formula & symmetry & system & theory & remark & calculated bandgap [eV] \\
\hline
FeGe$_{2}$SeTe$_{2}$ & #156 & - & LDA & not the ground state & 0.00 \\
ILuPRb & #160 & 4 GPa & PBEsol & - & 1.82 \\